Calculated properties

SevenNet-l3i5 (machine-learned potential) predicts that ZrTiPbO2 in Cmcm (remark: doubtful: it relaxed to a cell whose proportions differ from the given one's by over 8%) has an E$_f$ of -1.9 eV atom⁻¹.